| crystal | symmetry | case | method | remark | result |
|---|---|---|---|---|---|
| In$_2$GeSiO$_7$ | Cm | - | GGA-PBEsol | - | compression modulus 130 GPa |
| Ag$_3$Cu$_3$AlSn | Pm | (001) in-plane biaxial strain of +1.2% | GGA-PBE | - | density of electronic states g(E) within roughly 0.2 eV on either side of the Fermi level 0.283 states/eV per atom |
| Au$_6$CdZrSe$_6$ | R3 | - | GGA-PBEsol | doubtful | hole eff. mass (directional harmonic avg.) 0.739 mₑ |
| ordered Hf$_{0.75}$Ti$_{0.25}$O$_2$ | P2/m | at a pressure of 3 GPa | r²SCAN | - | distance from Hf to its farthest first-shell neighbor 2.071 Å; volume change -1.252 % |